First-principles data

At the r²SCAN+rVV10 level, EtOH adsorbed on α-cristobalite SiO2(101) with 4.9 Si-H per nm² (intact molecule, surface coverage 0.61 nm^-2) shows a H-bond distance (shortest), adsorbate O-H donor, H···O acceptor of 2.21 Å.